{"compound": "CoRh", "space_group": "No. 38", "system": "Fe_Co, under -1.2% of biaxial strain in the (10-10) plane, 1 in 16", "method": "PET-OMat-S (machine-learned potential)", "ΔE_sub [eV]": -0.10}
{"compound": "BaAgBi", "space_group": "P63/mmc", "system": "Sr substituting for Ba, 1 in 8", "method": "PET-OMAD-S+D3(BJ) (machine-learned potential)", "ΔE_sub [eV]": 0.07}
{"compound": "Al4GaInAs6", "space_group": "No. 3", "system": "Sn_As (next to 4 Al), 1 in 12", "method": "LDA", "remark": "doubtful: it includes the strain energy of another functional's geometry", "ΔE_sub [eV]": 2.11}
{"compound": "Al3P2As", "space_group": "No. 44", "system": "Zn_Al (next to 2 As and 2 P), 1 in 15", "method": "PET-OMat-S (machine-learned potential)", "ΔE_sub [eV]": 1.10}
{"compound": "CaCuP", "space_group": "P63/mmc", "system": "S substituting for P, 1 in 8", "method": "LDA", "remark": "doubtful: it includes the strain energy of another functional's geometry", "ΔE_sub [eV]": -0.35}
{"compound": "Ir2BaP2", "space_group": "No. 139", "system": "Rb_Ba, 1 in 5", "method": "MACE-MPA-0 (machine-learned potential)", "ΔE_sub [eV]": 1.17}
{"compound": "GaAl2N3", "space_group": "Cmc21", "system": "S substituting for N (next to 2 Al and 2 Ga), 1 in 18", "method": "PET-OMat-S (machine-learned potential)", "ΔE_sub [eV]": 2.05}
{"compound": "Al4P3As", "space_group": "No. 38", "system": "Sn_Al (next to 1 As and 3 P), 1 in 16", "method": "LDA", "ΔE_sub [eV]": 1.83}
{"compound": "NbTaO5", "space_group": "No. 6", "system": "Ru_Ta, under +2.4% of biaxial strain in the (001) plane (on the ordered crystal's own axes), 1 in 4", "method": "r2SCAN", "remark": "doubtful", "ΔE_sub [eV]": 8.09}
{"compound": "CuZrSiAs", "space_group": "No. 129", "system": "Nb_Zr, 1 in 8", "method": "PBEsol", "ΔE_sub [eV]": 1.24}
{"compound": "aluminum arsenide", "system": "Ga_Al, 1 in 27", "method": "WC", "remark": "doubtful: it includes the strain energy of another functional's geometry", "ΔE_sub [eV]": 0.33}
{"compound": "AlGaB2N4", "space_group": "No. 8", "system": "In_Ga, 1 in 4", "method": "r2SCAN", "remark": "doubtful: it includes the strain energy of another functional's geometry", "ΔE_sub [eV]": 3.11}
{"compound": "CSi3", "space_group": "P-4m2", "system": "Co substituting for Si (next to 2 C), 1 in 24", "method": "PBEsol", "ΔE_sub [eV]": -0.95}
{"compound": "hcp indium", "system": "Nb_In, 1 in 36", "method": "PBE", "ΔE_sub [eV]": 1.64}
{"compound": "In3GaS6", "space_group": "R3", "system": "Hg substituting for In (site 3 of 3), 1 in 9", "method": "TPSS", "remark": "doubtful: it includes the strain energy of another functional's geometry", "ΔE_sub [eV]": 2.41}
{"compound": "NaCl-type tin antimonide", "system": "Mg_Sn, 1 in 16", "method": "optB88-vdW", "remark": "doubtful: it includes the strain energy of another functional's geometry", "ΔE_sub [eV]": -0.33}
{"compound": "Mo3TlSe3", "space_group": "P63/m", "system": "In substituting for Tl, 1 in 4", "method": "PBE+rVV10L", "remark": "doubtful: it includes the strain energy of another functional's geometry", "ΔE_sub [eV]": 0.34}
{"compound": "SnSi2Ge3", "space_group": "P3m1", "system": "Sb substituting for Sn, 1 in 4", "method": "PBE", "remark": "doubtful: it includes the strain energy of another functional's geometry", "ΔE_sub [eV]": 0.45}
{"compound": "In2Ga3AlN6", "space_group": "P3m1", "system": "O substituting for N (site 2 of 6), 1 in 18", "method": "r2SCAN+D4", "remark": "doubtful", "ΔE_sub [eV]": -1.48}
{"compound": "alpha-molybdenum diboride", "system": "C_B, 1 in 16", "method": "LDA", "remark": "doubtful: it includes the strain energy of another functional's geometry", "ΔE_sub [eV]": 2.06}
{"compound": "MoWSSe3", "space_group": "No. 156", "system": "Nb_Mo, 1 in 4", "method": "PBE+D3(BJ)", "ΔE_sub [eV]": -0.67}
{"compound": "WGeSi", "space_group": "I4mm", "system": "Mo substituting for W, 1 in 9", "method": "PBEsol", "ΔE_sub [eV]": -0.58}
{"compound": "IGZO", "space_group": "No. 160", "system": "Al_Zn, 1 in 4", "method": "PBEsol", "ΔE_sub [eV]": -2.88}
{"compound": "TiZrN2", "space_group": "No. 123", "system": "Pb_Ti, 1 in 8", "method": "MACE-MPA-0 (machine-learned potential)", "ΔE_sub [eV]": 6.18}